Task: estimate the HSE06 result for Si_{i} in c-Si (charge -1, spin 1/2, about C2v symmetry, nucleus: Si with 4 Si at 2.35 to 2.37 Å, 2.95 Å from the atom with the most spin, mean of 4 alike) (remark: probably depends on the cell's size; sensitive to the k-mesh).
Answer: net spin on the atom (in its Voronoi cell) 0.031 electrons, net s spin on the atom (in its PAW sphere) 0.010 electrons, net p spin on the atom (in its PAW sphere) 0.007 electrons and net d spin on the atom (in its PAW sphere) 0.001 electrons